{"compound": "Ba4P2O", "space_group": "Cmce, orthorhombic", "method": "r2SCAN", "energy of formation [eV/atom]": -1.69}